Calculated properties

Task: estimate the harmonic transition-state theory on r2SCAN+rVV10//rev-vdW-DF2 result for SiF3CH3* decomposition to CH3* + SiF3* on an Si-terminated MnP-type RhSi(011) slab with axes labelled so that b < a < c (remark: the same calculation in rev-vdW-DF2 missed its lab check on barriers).
Answer: log10 of the forward rate constant in s⁻¹ (200 °C) -4.2, log10 of the forward rate constant in s⁻¹ (300 °C) -1.5, log10 of the forward rate constant in s⁻¹ (400 °C) 0.5, log10 of the backward rate constant in s⁻¹ (300 °C, per site at unit coverages) -9.2 and log10 of the reaction probability per collision from the gas (300 °C) -13.8

Task: estimate the harmonic transition-state theory on rev-vdW-DF2 result for C2H5* → C2H4* + H* on Mo(110) (remark: this method missed its lab check on barriers).
Answer: log10 of the forward rate constant in s⁻¹ (200 °C) 10.9, log10 of the forward rate constant in s⁻¹ (300 °C) 11.3, log10 of the forward rate constant in s⁻¹ (400 °C) 11.5 and log10 of the backward rate constant in s⁻¹ (300 °C, per site at unit coverages) 5.6

Task: estimate the harmonic transition-state theory on r2SCAN+rVV10//rev-vdW-DF2 result for the conversion of the adsorbates Al(CH3CH(CH2)CH3)3Cl and TiCl3 into the adsorbates Al(CH3CH(CH2)CH3)2Cl and Ti(CH3CH(CH2)CH3)Cl3 on Al3Ti(110) terminated by aluminum (remark: the same calculation in rev-vdW-DF2 missed its lab check on barriers; may include the slab's own magnetism; only an estimate, as no saddle converged).
Answer: log10 of the forward rate constant in s⁻¹ (200 °C, per site at unit coverages) 3.1, log10 of the forward rate constant in s⁻¹ (300 °C, per site at unit coverages) 4.6 and log10 of the forward rate constant in s⁻¹ (400 °C, per site at unit coverages) 5.7

Task: estimate the harmonic transition-state theory on rev-vdW-DF2 result for Al(CH3)3_ads + RhF6_ads → Al(CH3)3F_ads + RhF5_ads over Rh(111) (remark: this method missed its lab check on barriers; a lower minimum lies just before the saddle; only an estimate, as no saddle converged; further bonds break past the saddle).
Answer: log10 of the forward rate constant in s⁻¹ (200 °C, per site at unit coverages) 13.0, log10 of the forward rate constant in s⁻¹ (300 °C, per site at unit coverages) 13.1 and log10 of the forward rate constant in s⁻¹ (400 °C, per site at unit coverages) 13.1

Q: What does harmonic transition-state theory on r2SCAN+rVV10//rev-vdW-DF2 give for CNH2* → CNH* + H* on Ir(111) (remark: the same calculation in rev-vdW-DF2 missed its lab check on barriers)?
A: The log10 of the forward rate constant in s⁻¹ (200 °C) is -0.7, the log10 of the forward rate constant in s⁻¹ (300 °C) is 1.5, the log10 of the forward rate constant in s⁻¹ (400 °C) is 3.1 and the log10 of the backward rate constant in s⁻¹ (300 °C, per site at unit coverages) is 3.0.

Q: What does harmonic transition-state theory on optB88-vdW//rev-vdW-DF2 give for the reaction CH2C(O)O* → CH2* + CO2* on Co(0001) (remark: the same calculation in rev-vdW-DF2 missed its lab check on barriers)?
A: The log10 of the forward rate constant in s⁻¹ (200 °C) is 6.1, the log10 of the forward rate constant in s⁻¹ (300 °C) is 7.3, the log10 of the forward rate constant in s⁻¹ (400 °C) is 8.2 and the log10 of the backward rate constant in s⁻¹ (300 °C, per site at unit coverages) is 6.6.

Task: estimate the harmonic transition-state theory on RPBE//rev-vdW-DF2 result for the dissociation step cyclo[C(CH2CH3)(SiI3)CHCHCHCH]_ads → CpEt_ads + SiI3_ads on the CoSi2(111) slab terminated by Si (remark: the reactant is unbound in this method, so this means little).
Answer: log10 of the forward rate constant in s⁻¹ (200 °C) -1.5, log10 of the forward rate constant in s⁻¹ (300 °C) 0.9 and log10 of the forward rate constant in s⁻¹ (400 °C) 2.6

Q: What does harmonic transition-state theory on rev-vdW-DF2 give for the reaction CCCCHO* + O* → CCCCO* + OH* on Ru(10-11) (remark: this method missed its lab check on barriers)?
A: The log10 of the forward rate constant in s⁻¹ (200 °C, per site at unit coverages) is -6.0, the log10 of the forward rate constant in s⁻¹ (300 °C, per site at unit coverages) is -2.5, the log10 of the forward rate constant in s⁻¹ (400 °C, per site at unit coverages) is 0.0 and the log10 of the backward rate constant in s⁻¹ (300 °C, per site at unit coverages) is 2.6.

Task: estimate the harmonic transition-state theory on optB88-vdW//rev-vdW-DF2 result for NH2NH* → NHNH* + H* on Cu(111) (remark: the same calculation in rev-vdW-DF2 missed its lab check on barriers).
Answer: log10 of the forward rate constant in s⁻¹ (200 °C) -0.3, log10 of the forward rate constant in s⁻¹ (300 °C) 2.2, log10 of the forward rate constant in s⁻¹ (400 °C) 4.0 and log10 of the backward rate constant in s⁻¹ (300 °C, per site at unit coverages) 6.8

Q: What does harmonic transition-state theory on r2SCAN+rVV10//rev-vdW-DF2 give for CH3O* → HCHO* + H* on Al/Ir-terminated IrAl(110) (remark: the same calculation in rev-vdW-DF2 missed its lab check on barriers)?
A: The log10 of the forward rate constant in s⁻¹ (200 °C) is 4.5, the log10 of the forward rate constant in s⁻¹ (300 °C) is 5.9, the log10 of the forward rate constant in s⁻¹ (400 °C) is 6.9 and the log10 of the backward rate constant in s⁻¹ (300 °C, per site at unit coverages) is 4.7.

Task: estimate the harmonic transition-state theory on r2SCAN+rVV10//rev-vdW-DF2 result for NbI5* + SiCl3* → NbI4* + SiCl3I* on NbSi2(10-12) (Si termination) (remark: the same calculation in rev-vdW-DF2 missed its lab check on barriers; further bonds break past the saddle).
Answer: log10 of the forward rate constant in s⁻¹ (200 °C, per site at unit coverages) 8.0, log10 of the forward rate constant in s⁻¹ (300 °C, per site at unit coverages) 8.7 and log10 of the forward rate constant in s⁻¹ (400 °C, per site at unit coverages) 9.3

Task: estimate the harmonic transition-state theory on RPBE//rev-vdW-DF2 result for CH3CH(a) → CH3(a) + CH(a) at the Si-terminated Mo5Si3(110) surface.
Answer: log10 of the forward rate constant in s⁻¹ (200 °C) -6.5, log10 of the forward rate constant in s⁻¹ (300 °C) -3.1, log10 of the forward rate constant in s⁻¹ (400 °C) -0.6 and log10 of the backward rate constant in s⁻¹ (300 °C, per site at unit coverages) -2.4

Task: estimate the harmonic transition-state theory on optB88-vdW//rev-vdW-DF2 result for the reaction Al(CH3CH(CH2)CH3)3* → Al(CH3CH(CH2)CH3)2* + CH3CH(CH2)CH3* on Al/Ni-terminated NiAl(110) precovered with 1.8 (Cp) per nm² (surface cell area 1.64 nm²) (remark: the same calculation in rev-vdW-DF2 missed its lab check on clean surfaces' barriers; an adsorbed state may be short-lived; the saddle has no imaginary mode on a rigid slab; getting through the layer probably has a higher barrier; may be too fast, as any rise to the separated fragments isn't counted).
Answer: log10 of the forward rate constant in s⁻¹ (200 °C) 9.7, log10 of the forward rate constant in s⁻¹ (300 °C) 9.9 and log10 of the forward rate constant in s⁻¹ (400 °C) 10.1

Q: What does harmonic transition-state theory on optB88-vdW//rev-vdW-DF2 give for CH2C(a) → CHC(a) + H(a) on the Si-terminated (112) face of the tetragonal polymorph of MoSi2 (remark: the same calculation in rev-vdW-DF2 missed its lab check on barriers; the surface itself rearranges)?
A: The log10 of the forward rate constant in s⁻¹ (200 °C) is -1.5, the log10 of the forward rate constant in s⁻¹ (300 °C) is 1.1 and the log10 of the forward rate constant in s⁻¹ (400 °C) is 2.9.

Task: estimate the harmonic transition-state theory on optB88-vdW//rev-vdW-DF2 result for the elementary step SiI2N(C(CH3)(NCH(CH3)2))(CH(CH3)2)* → SiIN(C(CH3)(NCH(CH3)2))(CH(CH3)2)* + I* over NiSi2(111) with Si termination (remark: the same calculation in rev-vdW-DF2 missed its lab check on barriers).
Answer: log10 of the forward rate constant in s⁻¹ (200 °C) 9.2, log10 of the forward rate constant in s⁻¹ (300 °C) 9.8, log10 of the forward rate constant in s⁻¹ (400 °C) 10.2 and log10 of the backward rate constant in s⁻¹ (300 °C, per site at unit coverages) 5.5

Task: estimate the harmonic transition-state theory on optB88-vdW//rev-vdW-DF2 result for bond scission in adsorbed SiCl2F2 yielding SiCl2F* + F* on the Si/Ti-terminated (131) plane of the C54 polymorph of TiSi2 (Miller indices for a < b < c) (remark: the same calculation in rev-vdW-DF2 missed its lab check on barriers; DFT didn't follow the whole path).
Answer: log10 of the forward rate constant in s⁻¹ (200 °C) 9.4, log10 of the forward rate constant in s⁻¹ (300 °C) 9.9, log10 of the forward rate constant in s⁻¹ (400 °C) 10.3, log10 of the backward rate constant in s⁻¹ (300 °C, per site at unit coverages) -7.5 and log10 of the reaction probability per collision from the gas (300 °C) -0.4